DFT results

At the PET-OMat-S (machine-learned potential) level, a two-dimensional (2D) nanosheet of tin(II) oxide (+2% uniaxial strain in its plane, at right angles to a shortest lattice vector) shows a uniaxial stress (tension positive) of -0.458 N/m.

According to DFT-PBEsol, a two-dimensional (2D) nanosheet of ZrSnSe₂Te₂ (+1.2% uniaxial strain along a shortest lattice vector) has a uniaxial stress (tension positive) of 0.594 N/m.

At the DFT-PBE level, a two-dimensional (2D) nanosheet of SnCuO₂ (+2.4% uniaxial strain in its plane, at right angles to a shortest lattice vector, other dimensions held) shows a uniaxial stress (tension positive) of 1.531 N/m.

At the DFT-PBEsol level, a sheet of ZrSnS2Se2 (-2% uniaxial strain along a shortest lattice vector) shows a uniaxial stress (tension positive) of -1.490 N/m.

At the optB88-vdW level, a sheet of SnMgO2 (-3% uniaxial strain along a shortest lattice vector) shows a uniaxial stress (tension positive) of -0.781 N/m.

According to DFT-PBE, a two-dimensional (2D) nanosheet of molybdenum(VI) sulfide (+1.5% uniaxial strain along a shortest lattice vector, other dimensions held) has a uniaxial stress (tension positive) of 0.563 N/m.